Formula	Space group	System	Functional	Result
MoReSe$_{4}$	-	2D sheet, +3% equibiaxial in-plane strain	WC	density of states within about 0.2 eV of the Fermi level 0.551 states/eV per atom
PbAg$_{4}$Sb$_{2}$	R$\bar{3}$m, no. 166	in the NaAg$_{4}$Sb$_{2}$ lattice	PBE	density of states within about 0.2 eV of the Fermi level 0.229 states/eV per atom
Co$_{2}$CuAl$_{3}$	C2/m, no. 12	-	PBEsol	density of states within about 0.2 eV of the Fermi level 0.628 states/eV per atom; spin polarisation near the Fermi level -28.56 %; largest spin moment on one atom 0.567 μB
rocksalt ZrN	Fm$\bar{3}$m, no. 225	under uniaxial strain of -2.4% in the [110] direction, other dimensions fixed	rev-vdW-DF2	density of states within about 0.2 eV of the Fermi level 0.320 states/eV per atom; mean Fermi velocity 10.36 10⁵ m/s; energy relative to the unstrained cell 9.927 meV/atom; uniaxial stress, positive in tension -11.42 GPa